Computed values

r2SCAN+SOC gives a neutral native C interstitial in trigonal Nb5WC3 [#156] (36 atoms/cell) a DOS within ~0.4 eV of EF of 0.342 states/eV per atom.
PBEsol predicts that Cd substituting for Co (14-fold site) in Co4N [Pm-3m] (3.12% Cd) has a DOS within ~0.4 eV of EF of 1.196 states/eV per atom, a spin polarization near EF of -69.93 %, a cell spin magnetic moment of 45.77 μ_B and a highest spin magnetic moment among all atomic sites of 1.934 μ_B.
GFN1-xTB (tight binding) predicts that an Ag-for-Nb substitution in trigonal NbS [#156] (site fraction 1/18) (remark: doubtful: it relaxed to a cell whose proportions differ from the given one's by over 8%) has a DOS within ~0.4 eV of EF of 1.446 states/eV per atom.
PBEsol gives a Ge-for-Si substitution (site 3 of 3) in orthorhombic La2Pt3InSi4 [#21] (site fraction 1/12) a DOS within ~0.4 eV of EF of 0.314 states/eV per atom.
r²SCAN gives the neutral Ga vacancy (next to 3 As, 1 Ga, 1 In and 1 Sb) in monoclinic InGa3AsSb3 [#8] (32 atoms/cell) a DOS within ~0.4 eV of EF of 0.359 states/eV per atom.
PBEsol gives CuAl6 [R-3] a DOS within ~0.4 eV of EF of 0.401 states/eV per atom.
SG4 gives cubic CaY6Se8 [#225] (remark: doubtful) a DOS within ~0.4 eV of EF of 0.418 states/eV per atom.
r2SCAN-L predicts that a Cs-for-Ba substitution (next to 12 Ag and 6 Au) in orthorhombic Ba2Au5Ag5 [#47] (doped with 25% cesium) has a DOS within ~0.4 eV of EF of 0.361 states/eV per atom.
HSE06 predicts that a Zr-for-Al substitution (6-fold site) in delta-Pd2Al3 [#164] (doped with 5.56% zirconium) has a DOS within ~0.4 eV of EF of 0.243 states/eV per atom.
PBEsol predicts that a W-for-Nb substitution in D022 NbPd3 [#139] (site fraction 1/9) has a DOS within ~0.4 eV of EF of 0.515 states/eV per atom.
OFR2 predicts that La2Pt4AlGe3 [P-4m2] has a DOS within ~0.4 eV of EF of 0.552 states/eV per atom.
HSE06 predicts that trigonal Co4Ni2Cu [#156] has a DOS within ~0.4 eV of EF of 0.398 states/eV per atom, a spin polarization near EF of -47.44 % and a highest spin magnetic moment among all atomic sites of 2.125 μ_B.
TM gives a Pb-for-Zr substitution (15-fold site) in orthorhombic Zr3AlS [#63] (site fraction 1/18) a DOS within ~0.4 eV of EF of 0.612 states/eV per atom.
r²SCAN predicts that a Cd-for-In substitution in cubic ZrNi4In [#216] (site fraction 1/4) has a DOS within ~0.4 eV of EF of 0.780 states/eV per atom.
r²SCAN gives neutral antisite Sc on the Ba sublattice (site 2 of 2) in trigonal Ba3ScBi2O9 [#164] (30 atoms/cell) a DOS within ~0.4 eV of EF of 0.055 states/eV per atom.
GAM gives a Pb-for-Ga substitution in tetragonal ScZn2Ga [#123] (site fraction 1/8) a DOS within ~0.4 eV of EF of 0.538 states/eV per atom.
r²SCAN predicts that an Al-for-Zn substitution in monoclinic Ir2CoZn [#8] (site fraction 1/9) has a DOS within ~0.4 eV of EF of 0.697 states/eV per atom, a spin polarization near EF of -38.06 %, a cell spin magnetic moment of 25.12 μ_B and a highest spin magnetic moment among all atomic sites of 2.123 μ_B.
PBEsol predicts that tetragonal Ti3MoCo2 [#123] has a DOS within ~0.4 eV of EF of 0.929 states/eV per atom.
AM05 gives TiPdNi4 [F-43m] a DOS within ~0.4 eV of EF of 1.160 states/eV per atom.
HSE06 predicts that orthorhombic HfTi7N8 [#65] has a DOS within ~0.4 eV of EF of 0.334 states/eV per atom.
r2SCAN+D3(BJ) predicts that the neutral N vacancy (6-fold site) in hexagonal Zr5TaC2N4 [#187] (48 atoms/cell) has a DOS within ~0.4 eV of EF of 0.253 states/eV per atom.
PBEsol predicts that the neutral Ti vacancy in tetragonal Ti2ZnSn [#123] (32 atoms/cell) has a DOS within ~0.4 eV of EF of 0.835 states/eV per atom.
BEEF-vdW gives monoclinic V3B4 [#12] a DOS within ~0.4 eV of EF of 0.406 states/eV per atom.
HSE06 predicts that the neutral Ba vacancy in tetragonal BaMg2AuZn [#107] (25 atoms/cell) has a DOS within ~0.4 eV of EF of 0.549 states/eV per atom.
HSEsol gives Rh2Cu5 [C2/c] a DOS within ~0.4 eV of EF of 0.519 states/eV per atom.
PBEsol gives a Cu-for-Fe substitution in rhombohedral MnFe2Ni2 [#166] (site fraction 1/14) a DOS within ~0.4 eV of EF of 1.394 states/eV per atom, a spin polarization near EF of 0.18 %, a cell spin magnetic moment of 49.34 μ_B and a highest spin magnetic moment among all atomic sites of 2.439 μ_B.
PBEsol gives Eu substituting for Sr (next to 2 Pd and 10 Sn) in Sr2PdSn3 [Fmmm] (12.5% Eu) a DOS within ~0.4 eV of EF of 0.687 states/eV per atom, a spin polarization near EF of 34.19 %, a cell spin magnetic moment of 6.825 μ_B and a highest spin magnetic moment among all atomic sites of 6.831 μ_B.
HSE06 gives a Cd-for-Al substitution (7-fold site) in orthorhombic SrZn2Al5 [#71] (site fraction 1/20) a DOS within ~0.4 eV of EF of 0.221 states/eV per atom.
r2SCAN+D3(BJ) predicts that a Bi-for-Se substitution (site 2 of 5) in triclinic Ti2Sn3Se10 [#2] (site fraction 1/20) has a DOS within ~0.4 eV of EF of 0.200 states/eV per atom.
HSE12 predicts that a neutral Ta vacancy (site 2 of 3) in Ta5Ru6Pt [C2/m] (24-atom cell) has a DOS within ~0.4 eV of EF of 0.362 states/eV per atom.
PBEsol predicts that a Ga-for-Zn substitution in hexagonal BaNi3Zn2 [#191] (doped with 25% gallium) has a DOS within ~0.4 eV of EF of 0.499 states/eV per atom.
AM05 gives monoclinic Sn2Si6C2Ge5P [#8] (two solute atoms far from each other) a DOS within ~0.4 eV of EF of 0.167 states/eV per atom.